First-principles data

TlFeBr$_4$ (#52) by r2SCAN+U+rVV10 → Br 4p-band center vs. VBM (occupied states) -1.54 eV
Cs$_2$Ag$_2$ZrSe$_4$ (#21) by r2SCAN+rVV10 → Se 4p-band center vs. VBM (occupied states) -1.98 eV
Ag3US4 (#13) by r2SCAN meta-GGA → S 3p-band center vs. VBM (occupied states) -3.49 eV
K$_3$As$_2$Br$_6$Cl$_3$ (#164) by r2SCAN+rVV10 → Br 4p-band center vs. VBM (occupied states) -2.14 eV, number of 3p electrons per chlorine atom in filled states 5.5, Cl 3p-band center vs. VBM (occupied states) -2.32 eV
SnSeS (#31) by r2SCAN+rVV10 → S 3p-band center vs. VBM (occupied states) -2.26 eV
SrInBr2Cl (#11) by r2SCAN+rVV10 → Cl 3p-band center vs. VBM (occupied states) -2.74 eV
BaYAgTe$_2$Se (#12) by r2SCAN+rVV10 → Te 5s-band center vs. VBM (occupied states) -10.78 eV, number of 5p electrons per tellurium atom in filled states 4.9, Te 5p-band center vs. VBM (occupied states) -2.23 eV, number of 4p electrons per selenium atom in filled states 5.0, Se 4p-band center vs. VBM (occupied states) -2.78 eV
Rb$_2$LaInBr$_6$ (#14) by r2SCAN+rVV10 → In 5s-band center vs. VBM (occupied states) -2.23 eV, number of 5p electrons per indium atom in filled states 0.9, number of 4p electrons per bromine atom in filled states 5.5, Br 4p-band center vs. VBM (occupied states) -2.19 eV